{"compound": "c-silicon", "system": "substitutional scandium impurity (Sc_Si), charge -1, atom: Si with 3 Si at 2.32 Å and 1 Sc at 2.60 Å, 2.6 Å from the defect", "method": "HSE06 ΔSCF on r2SCAN geometries", "remark": "such values missed their lab check; one k-point can split like atoms by about 0.3 eV; the frozen core may make Si's shifts 10 to 20% too large", "Si 2p core-level binding energy shift from the defect-free crystal [eV]": -1.22}
{"compound": "HF-dosed fluorinated α-Al2O3(0001), 15.3 bridging F/nm² before dosing and 4.4 HF/nm² adsorbed", "system": "1.37 nm² slab cell", "method": "rev-vdW-DF2//r2SCAN+rVV10", "remark": "a rebuilt layer, which a real surface needn't reach", "E_vac(modified) − E_vac(unmodified), each relative to the potential deep in the slab [eV]": -0.31}
{"compound": "h-boron nitride", "space_group": "#194", "system": "gold in an interstitial position (Au_i)", "method": "HSE06", "remark": "a lower state may be missing; spin-orbit coupling matters here, and is left out; less sure for a partly filled d or f shell; the host's gap may be too narrow; this method missed its lab check", "(+/0) donor level above the valence band [eV]": 3.40, "(+/0) donor level below the conduction band [eV]": 2.12, "(0/-) acceptor level above the valence band [eV]": 3.64, "(0/-) acceptor level below the conduction band [eV]": 1.87}
{"compound": "Ni3Ti-type Pt3Zr", "system": "r²SCAN geometry", "method": "HSE06 + Boltzmann transport with a constant mean free path", "remark": "not checked against measurements", "three-axis-averaged transverse orbital Δρ/ρ(0) at Bℓ = 100 T nm (ℓ the mean free path) [%]": 1.4, "three-axis-averaged transverse orbital Δρ/ρ(0) at Bℓ = 1000 T nm (ℓ the mean free path) [%]": 63, "orbital Δρ/ρ (B ∥ I, three-axis average, Bℓ = 100 T nm) [%]": 0.27, "orbital Δρ/ρ (B ∥ I, three-axis average, Bℓ = 1000 T nm) [%]": 5.4}
{"compound": "alpha-Ga2O3", "space_group": "R-3c", "system": "interstitial Li, charge +1", "method": "HSE06", "d(Li–O) for the 6 closest O atoms [Å]": 2.01, "Li–O bond-stretching force constant (6 nearest O neighbours) [eV/Å²]": 0.5, "d(Li–Ga) for the 2 closest Ga atoms [Å]": 2.22, "Li–Ga bond-stretching force constant (2 nearest Ga neighbours) [eV/Å²]": 5.8}
{"compound": "SiO2 (amorphous, dried, strained and exposed Si, free OH: 1.4/nm²)", "system": "C atom (bonded to 2 H and 2 C) of intact adsorbed Si(nPr)(OMe)3, adsorbate coverage of 0.69 per nm²", "method": "r2SCAN on r2SCAN+rVV10 geometries", "remark": "one small patch, and a learned potential made the glass; the surface is metastable, as it has a lower form", "Bader effective charge of carbon in the ground state [e]": 0.07, "Bader atomic charge q(C) in the core-hole final state, hole charge counted [e]": -1.03, "change in adsorbate Bader electron population from the ground state to the core-hole state (overestimates electron transfer)": 0.07}
{"compound": "zinc-blende gallium phosphide", "space_group": "#216", "system": "sodium atom occupying a gallium lattice site (Na_Ga), 1×10²⁰ cm⁻³ of defects in the -2 charge state, neglecting phonon-carrier scattering", "method": "PBEsol (partly with r2SCAN force constants) + T-matrix and Boltzmann transport", "remark": "the same calculation in r2SCAN missed its lab check on dopants that give free carriers; the defect's scattering is probably a little low", "phonon heat conductivity at a temperature of 200 K [W/m-K]": 41.6, "phonon heat conductivity at a temperature of 400 K [W/m-K]": 24.0, "phonon heat conductivity at a temperature of 600 K [W/m-K]": 17.4}
{"compound": "adsorbate-free Co (0001) facet", "system": "surface Co atom (bonded to 9 Co, and to Mo of the adsorbate; 0.2 Å below the adsorbate-free surface's top heavy atom) beside the adsorbed product of the step MoCl4* → MoCl3* + Cl* (earlier: MoCl5 dissociates at its bond to Cl), adsorbate coverage of 1.19 per nm²", "method": "r2SCAN ΔSCF on r2SCAN+rVV10 geometries", "remark": "its lab check passed, but had no case like this; its calibration, in a metal, may not carry over; the product may have lower forms; about the mean of a spin-split line", "Co 2p3/2 XPS peak position on a Fermi-referenced binding-energy scale calibrated with one measured line [eV]": 778.67}
{"compound": "am-In2O3", "system": "In atom (bonded to 5 O at 2.05 to 2.21 Å), quenched, defect-free, sample ID 1", "method": "r2SCAN with semicore states", "remark": "such values missed their lab check, which had only other elements; a learned potential made the glass; the sign means little, as η is near 1", "¹¹⁵In quadrupole coupling C_Q (eQV_zz/h) [MHz]": 189}
{"compound": "H at a subsurface interstitial site of Al-terminated Al3Ta(110)", "system": "1.4 H nm⁻², minimum-energy site for 2.15 Å ≤ depth ≤ 4.3 Å", "method": "BEEF-vdW on rescaled rev-vdW-DF2 geometries", "remark": "the same calculation in rev-vdW-DF2 missed its lab check on pure metals", "reaction energy ΔE for 1/2 H2(g) → absorbed H (ΔE < 0 exothermic) [eV]": 0.67, "ΔE relative to on-surface H [eV]": 0.55}
{"compound": "adsorbate-free Al (111) facet", "system": "Cl atom (bonded to Si, and to Al of the surface; one of 2 alike) of intact adsorbed SiH2Cl2, adsorbate coverage of 0.91 per nm²", "method": "RPBE ΔSCF on r2SCAN+rVV10 geometries", "remark": "its lab check passed, but had no case like this; partly dissociated, with a bond stretched by over 18%; at best metastable, as a reacted form is lower", "Cl 2p3/2 XPS peak position on a Fermi-referenced binding-energy scale calibrated with one measured line [eV]": 198.85}
{"compound": "tetragonal BaTiO3(001) film (space group P4mm) between two short-circuited RuO2-terminated SrRuO3(001) electrodes", "system": "17 cation planes thick, ending in BaO, cubic perovskite SrRuO3 strained to fit the film, abrupt single-domain model, with Pb in place of all the outermost cations at its top interface", "method": "PBEsol with a finer k-mesh on r2SCAN+rVV10 geometries", "remark": "not checked against measurements", "energy difference between polarization states (up minus down) [J/m²]": 0.03}